Calculated properties

Compound	Space group	System	Method	Mean atomic volume [Å³/atom]
Zr2Mo2Si	P-1	-	r2SCAN	18
MoGa2As4	I-4	-	r2SCAN	24
FeTiO3F	P21	-	r2SCAN+U	11
SrAg2F4	I4/mcm	-	r2SCAN+rVV10	16
NaTi3N4	R-3m	-	r2SCAN	10
Mn3CrSe6	R-3	-	r2SCAN	21
Cu2Sn3SiN4	Cm	-	r2SCAN+rVV10	18
Cr2Sn	Fmmm	-	r2SCAN	18
MgHfO3	R3c	-	r2SCAN	11
CdCoFe2V2O10	Pmn21	-	r2SCAN	13
HfTi2O6	C2/m	-	r2SCAN	11
Sc3Se3S	C2/m	-	r2SCAN+rVV10	22
Zr5Al3C2	C2/c	NM calculation	r2SCAN	17
Sc5MgSi	C2/m	-	r2SCAN	23
Ag3RhHfO5	C2/m	NM calculation	r2SCAN	14
AgCd2InS4	Cmmm	-	r2SCAN+rVV10	20
Ni2InAlO5	C2/m	-	r2SCAN+U	11
CsFeO2	Fd-3m	-	r2SCAN+U	19
Co2GaF7	P21212	-	r2SCAN+U	11
CuIn2WO4	R3	-	r2SCAN	14
V2NiCu	Pm	-	r2SCAN	12
Cr3BC	Cmcm	-	r2SCAN	9
LiAlCr4O6	C222	-	r2SCAN+U	11
Mg3ScN3	R-3	-	r2SCAN	12
Co2RhSb3	P63/mcm	-	r2SCAN+rVV10	17
SrNi4Si	P4/nmm	-	r2SCAN	17
Sc2WTe5	P1	-	r2SCAN+rVV10	29
Co6Ir	Fm-3m	-	r2SCAN	13
InHf3N5	C2/m	-	r2SCAN	13
TiGe	Pnma	-	PBEsol	16
CaVC	Cmme	-	r2SCAN	21
Na4RuO5	C2	-	r2SCAN	13